Simulation summary

DFT-r2SCAN gives monoclinic Cr₄Mn₂Zn₃N₃ (C2/c) a Vzz at the Mn nucleus of -1.20 ×10²¹ V/m², an EFG asymmetry (Mn) of 0.21, a modulus of the manganese nuclear quadrupole coupling e²Qq/h of 9.55 MHz and a highest Mn NQR frequency of 2.84 MHz.

DFT-r2SCAN gives Ti4Mn3Ga (P4/mmm) a Vzz at the Ga nucleus of -2.52 ×10²¹ V/m², an EFG asymmetry (Ga) of 0.00, a modulus of the gallium nuclear quadrupole coupling e²Qq/h of 10.4 MHz and a highest Ga NQR frequency of 5.21 MHz.

r2SCAN+rVV10 predicts that monoclinic K₂USb₂S₆ (C2/m) has a Vzz at the K nucleus of -1.62 ×10²¹ V/m², an EFG asymmetry (K) of 0.33, a modulus of the potassium nuclear quadrupole coupling e²Qq/h of 2.37 MHz, a highest K NQR frequency of 1.21 MHz, a Vzz at the Sb nucleus of -2.87 ×10²¹ V/m² and an EFG asymmetry (Sb) of 0.84.

r2SCAN+U gives RbMn2PuI8 (P-3) a Vzz at the Rb nucleus of 1.15 ×10²¹ V/m², an EFG asymmetry (Rb) of 0.05, a modulus of the rubidium nuclear quadrupole coupling e²Qq/h of 3.70 MHz, a highest Rb NQR frequency of 1.85 MHz, a Vzz at the Mn nucleus of -2.92 ×10²¹ V/m² and an EFG asymmetry (Mn) of 0.01.

DFT-r2SCAN gives orthorhombic UGeH (Cmcm) a Vzz at the Ge nucleus of -10.2 ×10²¹ V/m², an EFG asymmetry (Ge) of 0.18, a modulus of the germanium nuclear quadrupole coupling e²Qq/h of 48.4 MHz, a highest Ge NQR frequency of 8.05 MHz, a Vzz at the H nucleus of -0.16 ×10²¹ V/m² and an EFG asymmetry (H) of 0.02.

r2SCAN+rVV10 gives monoclinic Sn₄As₃Se (C2/m) a Vzz at the Se nucleus of -2.67 ×10²¹ V/m² and an EFG asymmetry (Se) of 0.48.

r2SCAN+rVV10 predicts that tetragonal Ac₂ONI (I-4m2) has a Vzz at the Ac nucleus of 39.3 ×10²¹ V/m², an EFG asymmetry (Ac) of 0.40, a Vzz at the O nucleus of 1.01 ×10²¹ V/m², an EFG asymmetry (O) of 0.00, a modulus of the oxygen nuclear quadrupole coupling e²Qq/h of 0.625 MHz and a highest O NQR frequency of 0.188 MHz.

DFT-r2SCAN predicts that monoclinic Ba₂Sr₃Ge₄ (P2₁/c) has a Vzz at the Ba nucleus of 10.1 ×10²¹ V/m², an EFG asymmetry (Ba) of 0.83, a modulus of the barium nuclear quadrupole coupling e²Qq/h of 57.7 MHz and a highest Ba NQR frequency of 32.0 MHz.

r2SCAN+rVV10 gives orthorhombic GdZnInSe₃ (Cmcm) a Vzz at the Gd nucleus of 5.52 ×10²¹ V/m², an EFG asymmetry (Gd) of 0.12, a modulus of the gadolinium nuclear quadrupole coupling e²Qq/h of 170 MHz, a highest Gd NQR frequency of 85.0 MHz, a Vzz at the Zn nucleus of -3.11 ×10²¹ V/m² and an EFG asymmetry (Zn) of 0.26.

DFT-r2SCAN predicts that monoclinic La₂Rh₂Al (C2/c) has a Vzz at the La nucleus of -10.9 ×10²¹ V/m², an EFG asymmetry (La) of 0.85, a modulus of the lanthanum nuclear quadrupole coupling e²Qq/h of 54.1 MHz, a highest La NQR frequency of 10.7 MHz, a Vzz at the Rh nucleus of 13.6 ×10²¹ V/m² and an EFG asymmetry (Rh) of 0.69.

r2SCAN+U gives orthorhombic WO(PO₄) (Pna2₁) a Vzz at the W nucleus of -3.17 ×10²¹ V/m², an EFG asymmetry (W) of 0.36, a Vzz at the P nucleus of -0.83 ×10²¹ V/m² and an EFG asymmetry (P) of 0.76.

DFT-r2SCAN predicts that tetragonal Zr₂IrAl₈ (P4/mmm) has a Vzz at the Zr nucleus of -1.30 ×10²¹ V/m², an EFG asymmetry (Zr) of 0.00, a modulus of the zirconium nuclear quadrupole coupling e²Qq/h of 5.54 MHz and a highest Zr NQR frequency of 1.66 MHz.

DFT-r2SCAN gives Sr4Ag3Zn (Pmm2) a Vzz at the Zn nucleus of 2.94 ×10²¹ V/m², an EFG asymmetry (Zn) of 0.59, a modulus of the zinc nuclear quadrupole coupling e²Qq/h of 8.68 MHz and a highest Zn NQR frequency of 2.46 MHz.

DFT-r2SCAN gives monoclinic TlInCr₂O₈·2H₂O (C2/m) a Vzz at the Cr nucleus of -1.40 ×10²¹ V/m², an EFG asymmetry (Cr) of 0.42, a modulus of the chromium nuclear quadrupole coupling e²Qq/h of 5.09 MHz and a highest Cr NQR frequency of 2.62 MHz.

DFT-r2SCAN gives monoclinic BaIn₂Sn₈ (C2/m) a Vzz at the Ba nucleus of 4.68 ×10²¹ V/m², an EFG asymmetry (Ba) of 0.44, a modulus of the barium nuclear quadrupole coupling e²Qq/h of 26.7 MHz, a highest Ba NQR frequency of 13.8 MHz, a Vzz at the In nucleus of 9.69 ×10²¹ V/m² and an EFG asymmetry (In) of 0.55.

r2SCAN+U predicts that trigonal K₃LiMn₂Cl₉ (P-3m1) has a Vzz at the Li nucleus of -0.01 ×10²¹ V/m², a Vzz at the Mn nucleus of 0.48 ×10²¹ V/m², an EFG asymmetry (Mn) of 0.00, a modulus of the manganese nuclear quadrupole coupling e²Qq/h of 3.82 MHz and a highest Mn NQR frequency of 1.15 MHz.